{"compound": "GeSiSe4", "space_group": "No. 82", "system": "Se-site As (As_Se)", "method": "the study of a defect (r2SCAN, along one configuration coordinate)", "acceptor emission bandwidth at RT [eV]": 0.42, "Huang-Rhys factor of the defect": 22.2}
{"compound": "Pd6GaSb", "space_group": "No. 123", "system": "(001) surface", "method": "r2SCAN", "surface formation energy [J/m^2]": 1.54}
{"compound": "FeTiTaO6", "space_group": "C2/m", "method": "r2SCAN+U", "magnetization M [μB/atom]": 0.00}
{"compound": "Sc3W8N16", "space_group": "No. 166", "method": "r2SCAN", "magnetization M [μB/atom]": 0.00}
{"compound": "Ca20Si8O33(CO3)3", "space_group": "P1", "method": "r2SCAN", "formation energy per atom [eV atom⁻¹]": -3.11}
{"compound": "Sc3Ti3N5", "space_group": "No. 47", "system": "dilute limit of O doping", "method": "r2SCAN", "solution energy of O on the N site [eV]": -6.40, "heat of solution of oxygen on the nitrogen sublattice at the solubility limit [eV]": 0.11, "relaxation volume of O on the N site [Å3]": -1.1}
{"compound": "cubic strontium zirconium trioxide", "space_group": "No. 221", "method": "TASK", "calculated energy difference ΔEg between the smallest direct and fundamental band gaps in TASK [eV]": 0.25}
{"compound": "Be2Ta3N4", "space_group": "No. 194", "method": "r2SCAN", "formation energy per atom [eV atom⁻¹]": -1.03}